KMgVO$_4$ (R$\bar{3}$)
functional: DFT (r2SCAN)
hole mass (in the ab plane): 9.9 m_e
hole mass (along c): 16 m_e

LaCu2Sb2O4Te2 (I4/mmm)
functional: r2SCAN+rVV10
field gradient Vzz (O): 9.15 ×10²¹ V/m²
field gradient's asymmetry (O): 0.77
quadrupole coupling size (O): 5.66 MHz
highest NQR line (O): 1.56 MHz
field gradient Vzz (Te): -6.07 ×10²¹ V/m²
field gradient's asymmetry (Te): 0.00

Ba2LuBiO6 (R-3)
functional: DFT (r2SCAN)
mean Bader charge (Ba): 1.59 e
mean Bader charge (Lu): 2.19 e
mean Bader charge (Bi): 2.60 e
mean Bader charge (O): -1.33 e

Sc3Zr3CuTe2 (P-62m)
functional: DFT (r2SCAN)
field gradient Vzz (Sc): -2.17 ×10²¹ V/m²
field gradient's asymmetry (Sc): 0.06
quadrupole coupling size (Sc): 11.5 MHz
highest NQR line (Sc): 2.47 MHz
field gradient Vzz (Zr): -5.85 ×10²¹ V/m²
field gradient's asymmetry (Zr): 0.69

MnNb$_4$Te$_8$ (P6$_3$/mmc)
functional: r2SCAN+rVV10
mean Bader charge (Mn): 0.95 e
mean Bader charge (Nb): 1.13 e
mean Bader charge (Te): -0.69 e

Ba$_4$O$_3$ (P$\bar{4}$3m)
functional: r2SCAN+rVV10 shifted to the HSE06 gap
refractive index at long wavelengths: 3.95
electronic permittivity: 15.6
refractive index at 589 nm: 0.78
onset of direct absorption at 1 per μm: 0.72 eV
calculated onset above band gap: 0.27 eV
onset of direct absorption at 10 per μm: 0.72 eV

Ac$_2$CoFeO$_6$ (P4/mmm)
functional: r2SCAN+U
electron mass (in the ab plane): 24 m_e
electron mass (along c): 0.47 m_e

Ti$_3$GaB$_4$ (Pmmm)
functional: DFT (r2SCAN)
resistivity times mean free path along worst axis: 28.5 ×10⁻¹⁶ Ω m²

LaCr(AsO$_4$)$_2$ (P$\bar{3}$m1)
functional: r2SCAN+U
field gradient Vzz (La): -24.9 ×10²¹ V/m²
field gradient's asymmetry (La): 0.00
quadrupole coupling size (La): 124 MHz
highest NQR line (La): 26.6 MHz
field gradient Vzz (Cr): -0.99 ×10²¹ V/m²
field gradient's asymmetry (Cr): 0.05

Ca$_2$CmO$_4$ (Pbam)
functional: hybrid DFT (HSE06)
calculated least direct gap: 1.90 eV
calculated band gap with spin-orbit coupling: 1.88 eV

KPbB$_5$O$_9$ (P2$_1$/c)
functional: DFT (r2SCAN)
hole mass (along b): 7.0 m_e
hole mass (at 12° from the normal to the bc plane): 9.3 m_e
hole mass (at 12° from c): 16 m_e

Na$_6$OBr$_4$ (R$\bar{3}$c)
functional: hybrid DFT (HSE06)
calculated least direct gap: 3.19 eV
calculated band gap with spin-orbit coupling: 3.19 eV